{"formula": "hafnium oxide", "sg": "Pca21", "case": "Ta–Mg defect pair (Ta(Hf)–Mg(Hf)), charge 0, spin 1/2, about C1 symmetry, nucleus: O with 3 Hf at 2.01 to 2.22 Å, 2.58 Å from the atom with the most spin", "xc": "PBEsol on HSE06 geometries", "remark": "this charge is never the stable one; the electron may be partly the host's own", "isotropic ¹⁷O HFCC [MHz]": -8.98, "axial component of the ¹⁷O hyperfine tensor, (A∥ − A_iso)/2 [MHz]": -17.2, "electric quadrupole interaction constant eQV_zz/h of O-17 [MHz]": 1.76, "local spin population from Voronoi analysis [electrons]": 0.108}
{"formula": "zincite (zinc oxide)", "case": "vacancy–Ag defect pair (V(O)–Ag(Zn)), charge 0, spin 1/2, about Cs symmetry, nucleus: Ag with 3 O at 2.33 to 2.34 Å, part of the defect and with the most spin", "xc": "r2SCAN on HSE06 geometries", "remark": "this charge is never the stable one", "local spin population from Voronoi analysis [electrons]": 0.172}
{"formula": "vacant O site near the boundary between non-crystalline SiO2 and non-crystalline InGaZnO4 (model 2)", "case": "1.7 Å into the a-SiO2 from interface 1", "xc": "TASK", "remark": "one site in one model; a metastable level in HSE06; a nearby site is lower; a lower state of another sort isn't counted; includes a wider rearrangement of the stack; the same calculation in HSE06 missed its lab check", "trap energy E_T − E_V for the +2/+1 transition, with respect to the a-InGaZnO4 valence band [eV]": 2.12}
{"formula": "Mn-for-Si substitution at the Σ5 (310)[001] STGB of fluorite CoSi2", "case": "replacing the least crowded silicon atom, one solute atom for every 0.89 nm²", "xc": "r²SCAN", "remark": "not checked against measurements", "segregation energy relative to a substitutional site in bulk CoSi2 (negative = favorable segregation) [eV]": -0.64}